* Mg₂Cu₂SnSb [Pmn2₁], (100) slab, 4.3 Å slab: vdW-DF-cx (remark: doubtful: the k-mesh, or the interpolation on it, may be too coarse) vacuum work function 3.91 eV
* InAlP2 [P1], Pb substituting for Al (site 4 of 4), 1 in 8: GGA-PBE substitution energy 2.38 eV
* Ta₂O₅ [Pbam], tantalum-site tungsten (W_Ta), site fraction 1/8: DFT-LDA (remark: doubtful: it includes the strain energy of another functional's geometry) substitution energy 3.38 eV
* ZnTe [I-4m2], neutral Zn-on-Te antisite, under +1.2% of biaxial strain in the (001) plane, 32-atom cell: GGA-PBE mean radial shift ⟨Δr⟩ of the defect's first neighbours (negative if inward) -0.069 Å, maximum displacement of a host atom from its unrelaxed position 0.177 Å
* ordered In₀.₅Ga₀.₅P [Pmn2₁], (100) slab, 6.0 Å slab: MACE-MPA-0 (machine-learned potential) surface energy 0.62 J m⁻²
* ordered Hf₀.₅Zr₀.₅S₂ [C2/m], nanosheet, 1 monolayer: PBE+D3(BJ) mean nearest-neighbor separation 2.546 Å, thickness between the outermost atoms 2.932 Å, a-axis lattice constant 3.632 Å, unit cell dimension b 12.56 Å
* ZrTiO4 [Pmn21], (100) surface, 7.9 Å film: GGA-PBE mean nearest-neighbor separation 1.863 Å, film thickness measured between the outermost atomic centers 6.264 Å, minimum interatomic distance 1.804 Å
* Ti₂N₂ClBr [R3m], chlorine-site selenium (Se_Cl), site fraction 1/4: DFT-LDA calculated widest band gap in the vicinity of the Fermi level 0.463 eV, calculated highest occupied to lowest unoccupied eigenvalue gap 0.000 eV